First-principles data

La2RhPd in Amm2 / r2SCAN meta-GGA / ρ(300 K): 31 micro-ohm cm
orthorhombic ordered Hf0.5Ti1.5CN in Pmmm / DFT (PBEsol) / ρ(300 K): 19 micro-ohm cm
hexagonal TiPtIn in P63/mmc / DFT (PBEsol) / ρ(300 K): 34 micro-ohm cm
tetragonal CoPtSi4 in P4/mmm / r2SCAN meta-GGA / ρ(300 K): 14 micro-ohm cm
tetragonal SrIrGa3 in I4mm / r2SCAN meta-GGA / ρ(300 K): 26 micro-ohm cm
tetragonal ZrVCu2Ge4 in P4mm / DFT (PBEsol) / ρ(300 K): 34 micro-ohm cm
orthorhombic ordered W0.5Mo0.5C in Amm2 / DFT (PBEsol) / ρ(300 K): 9 micro-ohm cm
CuNiGaAl in P4mm, on the lattice of PdNiGaAl / r2SCAN meta-GGA / ρ(300 K): 10 micro-ohm cm
TiNbGe4 in F222 / r2SCAN meta-GGA / ρ(300 K): 23 micro-ohm cm
Sc4C2SbTe in P-6m2 / DFT (PBEsol) / ρ(300 K): 30 micro-ohm cm
hexagonal TiAs in P63/mmc, +3% uniaxial strain along [11-20] / DFT (PBEsol) / ρ(300 K): 36 micro-ohm cm
hexagonal Pt2Ge in P-62m, on the lattice of Ni2Ge / DFT (PBEsol) / ρ(300 K): 9 micro-ohm cm
VB in I41/amd / r2SCAN meta-GGA / ρ(300 K): 13 micro-ohm cm [lab value: VB (Cmcm): resistivity = 35 μΩ cm (293 K)]
hexagonal Pt3Cu in P63/mmc / r2SCAN meta-GGA / ρ(300 K): 14 micro-ohm cm
tetragonal Pt5Al in P4/mmm / r2SCAN meta-GGA / ρ(300 K): 17 micro-ohm cm
tetragonal CaPt3Ga4 in P4/mmm / DFT (PBEsol) / ρ(300 K): 17 micro-ohm cm